We ran PBEsol on r2SCAN+rVV10 geometries on a shorted capacitor with O-ended IrO2(100) electrodes on both sides of monoclinic (P21/c) ZrO2 (001) (8 cation planes thick, clamped to the polar phase's lattice, twofold axis a along the polar phase's long axis, rutile IrO2 strained to fit the film, single domain) (remark: the same calculation in HSE06 missed its lab check; an electrode reconstructed) and found that its electron barrier (mean of both interfaces) is 1.67 eV and its hole barrier (mean of both interfaces) is 1.96 eV.
When a shorted capacitor of polar (Pca21) HfO2 (001) between Pd(111) electrodes (8 cation planes thick, fcc Pd strained to fit the film, abrupt single-domain model, polarization counted from cubic fluorite) is calculated with self-consistent HSE06 on r2SCAN+rVV10 geometries (remark: the same calculation in HSE06 missed its lab check; the electrode is strained by up to 5.3%; an electrode reconstructed; a hybrid is unreliable in the metal), the electron barrier (interface that the polarization points away from) is 3.20 eV, the electron barrier (interface that the polarization points toward) is 3.96 eV, the hole barrier (interface that the polarization points away from) is 2.97 eV and the hole barrier (interface that the polarization points toward) is 2.21 eV.
We ran PBEsol on r2SCAN+rVV10 geometries on a metal-ferroelectric-metal stack of (111)-oriented Pca2_1 HfO2 and Ag(111) electrodes at zero bias (6 cation layers thick, fcc Ag strained to match the film, abrupt interfaces, single domain, polarization referenced to cubic fluorite) (remark: the same calculation in HSE06 missed its lab check; the electrode is strained by up to 7.0%; an electrode reconstructed) and found that its electron barrier (interface that the polarization points away from) is 1.72 eV, its electron barrier (interface that the polarization points toward) is 1.13 eV, its hole barrier (interface that the polarization points away from) is 2.63 eV and its hole barrier (interface that the polarization points toward) is 3.22 eV.
We ran PBEsol on r2SCAN+rVV10 geometries on a wurtzite ZnO(0001) capacitor with short-circuited Ni(111) electrodes (8 cation layers thick, fcc Ni strained to match the film, abrupt interfaces, single domain) (remark: the same calculation in HSE06 missed its lab check; a band edge is near the Fermi level in r2SCAN+rVV10, so carriers may spill into the film) and found that its electron barrier (interface that the polarization points away from) is -0.62 eV, its electron barrier (interface that the polarization points toward) is 0.04 eV, its hole barrier (interface that the polarization points away from) is 1.33 eV and its hole barrier (interface that the polarization points toward) is 0.66 eV.
When a zero-bias MIM junction of FE Hf0.5Zr0.5O2(001) (Pca2_1) with Ti(0001) on both sides (hcp titanium strained onto a cation-ordered film of 8 cation planes, sharp-interface monodomain model, polarization relative to the cubic CaF₂-type structure) is calculated with r2SCAN+rVV10 (remark: the same calculation in HSE06 missed its lab check; the film became distorted at an interface), the electron barrier (interface that the polarization points away from) is 0.94 eV, the electron barrier (interface that the polarization points toward) is 0.45 eV, the hole barrier (interface that the polarization points away from) is 3.64 eV and the hole barrier (interface that the polarization points toward) is 4.13 eV.
When the short-circuited TaN(111)/wz-Al0.86B0.14N(0001)/TaN(111) heterostructure with each electrode terminated by its N plane (thickness: 8 cation planes, alloy ordering: zigzag chains of the minority cation, electrodes: B1 TaN strained to the film, domain state: single) is calculated with PBEsol with a finer k-mesh on r2SCAN+rVV10 geometries (remark: the same calculation in HSE06 missed its lab check; an electrode reconstructed; an interface reacted), the electron barrier (interface that the polarization points away from) is 2.84 eV, the electron barrier (interface that the polarization points toward) is 3.44 eV, the hole barrier (interface that the polarization points away from) is 1.65 eV and the hole barrier (interface that the polarization points toward) is 1.06 eV.
When a polar Pca2_1 Hf0.5Zr0.5O2(001) slab between the N faces of two TiN(111) electrodes shorted together (8 cation planes thick, ordered alloy, rock-salt TiN strained to fit the film, abrupt single-domain model, polarization counted from cubic fluorite, with 1 O added for each outermost cation at its top interface, polarized away from the top interface) is calculated with TASK on r2SCAN+rVV10 geometries (remark: the same calculation in HSE06 missed its lab check; an electrode reconstructed; sensitive to spin), the electron barrier (interface that the polarization points away from) is 4.32 eV, the electron barrier (interface that the polarization points toward) is 4.92 eV, the hole barrier (interface that the polarization points away from) is 1.04 eV and the hole barrier (interface that the polarization points toward) is 0.44 eV.
We ran RPBE on r2SCAN+rVV10 geometries on a shorted capacitor with O-ended IrO2(100) electrodes on both sides of monoclinic (P21/c) Hf0.5Zr0.5O2 (001) (8 cation planes thick, ordered alloy, clamped to the polar phase's lattice, twofold axis a along the polar phase's long axis, rutile IrO2 strained to fit the film, abrupt single-domain model) (remark: the same calculation in HSE06 missed its lab check) and found that its electron barrier (mean of both interfaces) is 2.16 eV and its hole barrier (mean of both interfaces) is 1.76 eV.
We ran PBEsol with a finer k-mesh on r2SCAN+rVV10 geometries on a polar Pca2_1 Hf0.5Zr0.5O2(001) slab between the O faces of two RuO2(100) electrodes shorted together (8 cation planes thick, ordered alloy, rutile RuO2 strained to fit the film, abrupt single-domain model, polarization counted from cubic fluorite, with 1/2 O added for each outermost cation at its top interface, polarized toward the top interface) (remark: the same calculation in HSE06 missed its lab check) and found that its electron barrier (interface that the polarization points away from) is 3.13 eV, its electron barrier (interface that the polarization points toward) is 3.58 eV, its hole barrier (interface that the polarization points away from) is 0.95 eV and its hole barrier (interface that the polarization points toward) is 0.50 eV.
We ran PBEsol on r2SCAN+rVV10 geometries on a shorted capacitor of tetragonal (P4mm) PbZr0.5Ti0.5O3 (001) between Cr(001) electrodes (16 cation planes thick, ending in (Zr,Ti)O2 below and PbO above, ordered alloy, bcc Cr strained to fit the film, abrupt single-domain model, polarized away from the top interface) (remark: the same calculation in HSE06 missed its lab check; sensitive to spin; carriers spilled into the film in r2SCAN+rVV10, so barriers and fields reflect a pinned band edge, not the interface; electrons in the film probably pin an interface's barrier) and found that its electron barrier (interface that the polarization points away from) is 0.17 eV, its electron barrier (interface that the polarization points toward) is -0.10 eV, its hole barrier (interface that the polarization points away from) is 2.23 eV and its hole barrier (interface that the polarization points toward) is 2.50 eV.
We ran r2SCAN+rVV10 on a wurtzite AlN(0001) capacitor with short-circuited Pt(111) electrodes (8 cation planes thick, fcc Pt strained to fit the film, single domain, with 1/3 F added for each outermost cation at its top interface, polarized toward the top interface) (remark: the same calculation in HSE06 missed its lab check; an electrode reconstructed) and found that its electron barrier (interface that the polarization points away from) is 3.45 eV, its electron barrier (interface that the polarization points toward) is 2.85 eV, its hole barrier (interface that the polarization points away from) is 1.46 eV and its hole barrier (interface that the polarization points toward) is 2.06 eV.
We ran LDA on r2SCAN+rVV10 geometries on a wurtzite ZnO(0001) capacitor with short-circuited Ag(111) electrodes (8 cation layers thick, fcc Ag strained to match the film, abrupt interfaces, single domain) (remark: the same calculation in HSE06 missed its lab check; sensitive to the k-mesh; a band edge is near the Fermi level in r2SCAN+rVV10, so carriers may spill into the film) and found that its electron barrier (interface that the polarization points away from) is -0.24 eV, its electron barrier (interface that the polarization points toward) is -0.54 eV, its hole barrier (interface that the polarization points away from) is 1.00 eV and its hole barrier (interface that the polarization points toward) is 1.29 eV.